Calculated properties

Q: What does r²SCAN give for Hf3Ti2Sb3 (P6_3/mcm)?
A: The density of states within about 0.4 eV of the Fermi level is 0.780 states/eV per atom.

Task: estimate the r²SCAN result for a neutral W-on-Mo antisite defect (W_Mo) in TaW3MoN5 (P3m1) (40-site supercell) (remark: doubtful: the cells may differ in a second way, such as a distortion that only some of them made, so their differences needn't come from the stated change).
Answer: largest shift of a host atom 0.129 Å

Q: What does HSE06 give for Ti4CN2 (P1) (remark: doubtful: it includes the strain energy of another functional's geometry)?
A: The formation energy is -1.40 eV per atom.

Q: What does LDA give for Li3MnPt4Sn4 (P-43m) (remark: not the ground state; doubtful: it includes the strain energy of another functional's geometry)?
A: The energy of mixing from LiPtSn and MnPtSn in the F-43m structure is 0.212 meV/atom.

Q: What does LDA give for a neutral Pt vacancy (V_Pt) (6-fold site) in Pt2BiSe3 (R-3m) (48-site supercell)?
A: The density of states within about 0.4 eV of the Fermi level is 0.366 states/eV per atom.

Task: estimate the vdW-DF3-opt1 result for the YScO4 (010) surface (Cm) (slab thickness = 7.1 Å).
Answer: electron affinity 1.87 eV

Q: What does LDA give for a Be-for-Pt substitution (Be_Pt) in Cu3Au-type Pt3Sn (8.33% Be doping)?
A: The density of states within about 0.4 eV of the Fermi level is 0.360 states/eV per atom.

Q: What does PBEsol give for a neutral Br vacancy (V_Br) in a sheet of Ac2SiBr2 (35-site supercell) (remark: doubtful)?
A: The net spin moment of the cell is 0.452 μB and the largest spin moment on one atom is 0.011 μB.